Calculated properties

We ran RPA+ on HSE06's orbitals on a neutral Cl monovacancy in rock-salt muriate of potash (neutral, unpaired electrons: 1) (remark: this method missed its lab check) and found that its formation energy with respect to 1/2 Cl2 in the gas phase is 4.98 eV.